Compound & Space group & System & Functional & Remark & Highest zone-center phonon frequency [cm-1] \\
\hline
TaVNi₆ & Cmmm & +3% [100] uniaxial strain, lateral dimensions fixed & PET-OMAD-S (machine-learned potential) & without LO-TO splitting & 266 \\
IrNiGe & P4/nmm & - & SevenNet-0 (machine-learned potential) & doubtful: it relaxed to a cell whose proportions differ from the given one's by over 8%; without LO-TO splitting & 341 \\
InGa₂AlAs₄ & C2/m & - & DFT-PBEsol & without LO-TO splitting & 244 \\
ZnTa2S6 & P42/mnm & - & DFT-PBEsol & without LO-TO splitting & 438 \\
Sr₃Zn₄ & Immm & - & DFT-r2SCAN & without LO-TO splitting & 156 \\
MoPd4 & I4/m & +2% biaxial strain in the (001) plane & DFT-HSE06 & without LO-TO splitting & 213 \\
BSiSbN4 & R3 & - & PET-OMat-S (machine-learned potential) & without LO-TO splitting & 1195 \\
ordered Si₀.₅Ge₀.₅Cl₂ & Pmn2₁ & +1% isotropic strain within the (100) plane & r2SCAN+D3(BJ) & without LO-TO splitting & 609 \\
HfPd2Ag & I4/mmm & on the lattice of HfPd2Cu & DFT-PBEsol & without LO-TO splitting & 215 \\
B₃Al₂As₄Sb & R3m & - & DFT-PBEsol & without LO-TO splitting & 651 \\
Sn4CO & P2/m & - & HSEsol & without LO-TO splitting & 458 \\
Hf₂TaNbGe₂ & Immm & sheared by +4.5% between the [001] and [010] axes & DFT-PBEsol & without LO-TO splitting & 283 \\